First-principles data

phonons alone in PBEsol, with the spins held in order, at 300 K gives TiFe6Co in I4/mmm a phonon contribution to the electrical resistivity at 300 K of 11.63 μΩ-cm and a phonon-limited electron MFP at 300 K of 8.8 nm. r²SCAN+rVV10 predicts that B-V2O5 in C2/c has a shear modulus of 71 GPa and a tensile modulus of 182 GPa. r2SCAN predicts that Pb2Re2O9 in P-1 has a magnetic moment per atom of 0.0 Bohr magnetons per atom. r2SCAN predicts that a (10-10)-oriented HfTa8Pt8AuAl9 surface in P31m has a vacuum work function of 4.4 eV. r2SCAN predicts that a (311)-oriented TiRe2Al surface in Fm-3m has a vacuum work function of 4.0 eV. r2SCAN gives LuBi3O6 in R3 a bulk modulus of 67 GPa. r²SCAN+rVV10 gives InSi2P in Cmcm an average volume per atom of 23 A^3/atom. r2SCAN gives a (0001)-oriented TlTiS2 surface in P63/mmc a surface energy of 0.1 J/m². anisotropic Eliashberg theory in r²SCAN predicts that MoTc2Si in P4/mmm (spin-orbit: if heavy) has an anisotropic Eliashberg Tc with the r2SCAN functional (incl. SOC correction, if any) of 1.5 K. r2SCAN predicts that Al3B8 in P6/mmm (spin-orbit: if heavy) has a logarithmic average phonon frequency ω_log of 57.2 meV, a clean-limit London penetration depth (r2SCAN, with any spin-orbit correction) of 32 nm, a ξ_0 (clean limit, r2SCAN + any SOC correction) of 297 nm, a r2SCAN Fermi-surface spread of the superconducting gap Δ_k, including any spin-orbit correction of 99 % and a λ × mean-squared phonon energy from r2SCAN (SOC correction included, if any) of 2492 meV². Boltzmann equation in r²SCAN+U predicts that AgCu3O2 in I4132 (temperature: 300) has an orientation-averaged phonon thermal conductivity at T = 300 K from r²SCAN+U Boltzmann transport calculations of 1.54 W m⁻¹ K⁻¹, a smallest principal value of the lattice thermal conductivity tensor at 300 K from the Boltzmann transport equation with r²SCAN+U of 1.54 W m⁻¹ K⁻¹, a r2SCAN+U Boltzmann-transport phonon thermal conductivity anisotropy factor (highest/lowest direction) at T = 300 K of 1.00, a r2SCAN+U BTE mode-averaged phonon linewidth normalized by frequency at 300 K of 5.40 % and an off-diagonal share of the phonon thermal conductivity at 300 K in an r2SCAN+U BTE calculation of 26.19 %. r²SCAN+rVV10 gives Rb2AgAu2 in Immm a hyperbolic bandwidth of 0.89 eV, a chroma C* of 6, a lightness L* of 68, an a* (+ red, − green) of 6, a b* value of -1 and a lowest plasma energy ħω_p over all polarisations of 2.35 eV.